First-principles data

GGA-PBEsol gives Sc4Ga2O (space group I4/mmm, tetragonal) a calculated band gap of 0.00 eV.